DFT results

compound & space group & case & method & remark & result \\
\hline
orthorhombic Co5Al3 & Cmmm, no. 65 & - & DFT (r2SCAN) & - & net magnetic moment μ 0.73 μB per atom \\
orthorhombic Mg5Pt6Al & Immm, no. 71 & point defect Au_Pt (13-fold site), 1/12 substitution & DFT (PBEsol) & doubtful & ΔE_sub 0.74 eV \\
tetragonal Cs2AgCuBr6 & I4/mmm, no. 139 & point defect Ba_Cs, 12.5% Ba-doped & hybrid DFT (HSE06) & - & total spin moment ms of the cell 1 μ_B; maximum local spin moment 0.111 μ_B \\
tetragonal Ni6Zn2C & P4/mmm, no. 123 & point defect B_C, 1/4 substitution & HSEsol & - & DOS within ~0.4 eV of EF 0.278 states/eV per atom \\